At the DFT-r2SCAN level, RbK3Na2As2 (P3m1) (-1% uniaxial strain along [11-20]) shows a total energy per atom referenced to zero strain of 0.324 meV/atom and a tension-positive uniaxial stress of -0.314 GPa.
According to MACE-MPA-0+D3(BJ) (machine-learned potential), Ga4AlP3As2 (R3m) (+3% biaxial strain in the (10-10) plane, other dimensions held) has a total energy per atom referenced to zero strain of 22.50 meV/atom and an average in-plane stress (tensile positive) of 5.292 GPa.
According to BEEF-vdW, AlBN2 (Pmn21) (-1.5% biaxial strain in the (001) plane) has a total energy per atom referenced to zero strain of 7.105 meV/atom and an average in-plane stress (tensile positive) of -9.270 GPa.
According to r²SCAN+D3(BJ), rhombohedral CsBrF2 (R-3m) ((0001) plane strained biaxially by +1.5%) has a total energy per atom referenced to zero strain of 0.549 meV/atom and an average in-plane stress (tensile positive) of 0.505 GPa.
According to SevenNet-0 (machine-learned potential), NaLaVO4 (P4/nmm) (-0.75% uniaxial strain along [001]) (remark: not the ground state) has a total energy per atom referenced to zero strain of 0.156 meV/atom and a tension-positive uniaxial stress of -0.490 GPa.
According to DFT-r2SCAN, rhombohedral Ba3Lu4O9 (R3) (-0.75% axial strain in the [1-100] direction) has a total energy per atom referenced to zero strain of 0.500 meV/atom and a tension-positive uniaxial stress of -1.270 GPa.
According to DFT-r2SCAN, monoclinic SrCa5O6 (C2/m) ((001) plane strained biaxially by -0.5%) has a total energy per atom referenced to zero strain of 0.534 meV/atom and an average in-plane stress (tensile positive) of -1.198 GPa.
According to DFT-r2SCAN, BaS2 (Immm) (+1.2% biaxial strain in the (010) plane) has a total energy per atom referenced to zero strain of 1.520 meV/atom and an average in-plane stress (tensile positive) of 0.722 GPa.
At the DFT-r2SCAN level, monoclinic InGaSTe2 (Cc) ((001) plane strained biaxially by -1%) shows a total energy per atom referenced to zero strain of 1.109 meV/atom and an average in-plane stress (tensile positive) of -0.577 GPa.
According to TM, trigonal TaNb5S6 (P-31m) ((0001) plane strained biaxially by +2%) (remark: doubtful) has a total energy per atom referenced to zero strain of 10.20 meV/atom.
According to optB88-vdW, orthorhombic CsBi2F7 (Cmmm) (uniaxial strain ∥ [001]: +1.5%, transverse dimensions constant) has a total energy per atom referenced to zero strain of 1.842 meV/atom and a tension-positive uniaxial stress of 1.909 GPa.
At the PET-OMAD-S (machine-learned potential) level, chalcopyrite CuInTe2 ((110) plane strained biaxially by -1.5%) shows a total energy per atom referenced to zero strain of 3.494 meV/atom and an average in-plane stress (tensile positive) of -1.280 GPa.
At the DFT-PBEsol level, Cu2ZnSiSSe3 (Cm) (-0.8% biaxial strain in the (001) plane) shows a total energy per atom referenced to zero strain of 0.713 meV/atom and an average in-plane stress (tensile positive) of -0.724 GPa.
At the MACE-MPA-0 (machine-learned potential) level, SrRhSn (P4/nmm) (+2% uniaxial strain along [110]) shows a total energy per atom referenced to zero strain of 1.595 meV/atom and a tension-positive uniaxial stress of 0.928 GPa.
According to DFT-r2SCAN, rhombohedral Mg2Cd3S5 (R3m) ((0001) plane strained biaxially by -0.75%) has a total energy per atom referenced to zero strain of 0.874 meV/atom and an average in-plane stress (tensile positive) of -0.774 GPa.
At the DFT-r2SCAN level, TaRuAs (F-43m) (+1.5% biaxial strain in the (111) plane) shows a total energy per atom referenced to zero strain of 7.733 meV/atom and an average in-plane stress (tensile positive) of 4.755 GPa.
According to PET-MAD-S 1.6 (machine-learned potential), orthorhombic LiInSSe (I212121) (+3% axial strain in the [100] direction) has a total energy per atom referenced to zero strain of 1.925 meV/atom and a tension-positive uniaxial stress of 0.871 GPa.
At the optB86b-vdW level, wurtzite CdSe (P63mc) (-1.5% uniaxial strain along [11-20]) shows a total energy per atom referenced to zero strain of 0.780 meV/atom and a tension-positive uniaxial stress of -0.565 GPa.
According to BEEF-vdW, monoclinic BiSbSeTe2 (P2/m) (+1.5% axial strain in the [010] direction) has a total energy per atom referenced to zero strain of 1.213 meV/atom and a tension-positive uniaxial stress of 0.748 GPa.
At the DFT-PBEsol level, rhombohedral In5As2Sb3 (R3m) ((11-20) plane strained biaxially by +1.5%) shows a total energy per atom referenced to zero strain of 3.647 meV/atom and an average in-plane stress (tensile positive) of 1.237 GPa.
At the rVV10 level, monoclinic HfZrS2Te2 (Cm) (+2% biaxial strain in (100), no Poisson relaxation) shows a total energy per atom referenced to zero strain of 7.017 meV/atom and an average in-plane stress (tensile positive) of 1.988 GPa.
According to DFT (LDA), 1T-HfSe2 (-1.6% axial strain in the [11-20] direction) has a total energy per atom referenced to zero strain of 2.468 meV/atom and a tension-positive uniaxial stress of -1.820 GPa.
According to DFT (LDA), Cr2Co (Fd-3m) (-1.5% biaxial strain in the (111) plane, other dimensions held) has a total energy per atom referenced to zero strain of 9.988 meV/atom and an average in-plane stress (tensile positive) of -9.962 GPa.
At the r²SCAN+rVV10+SOC level, monoclinic PbSnSSe (P2/m) ((010) plane strained biaxially by +1.6%) shows a total energy per atom referenced to zero strain of 4.208 meV/atom and an average in-plane stress (tensile positive) of 1.524 GPa.